HSE06+D3 predicts that BiIS (P3m1) has a ρ of 6.101 g/cm3, a ⟨dNN⟩ of 2.892 angstrom, a lattice constant a of 4.140 angstrom, a c of 6.746 angstrom and an average distance from the Bi site to its 3 nearest neighbors of 2.732 angstrom. In the lab, BiIS (Pnma) shows a density of 6.87 g/cm³ (298 K, X-ray).
HSE06 hybrid DFT gives C2N4Sn (Pn-3m) a ρ of 1.715 g/cm3, a ⟨dNN⟩ of 1.307 angstrom, a lattice constant a of 7.275 angstrom and an average distance from the Sn site to its 4 nearest neighbors of 1.950 angstrom.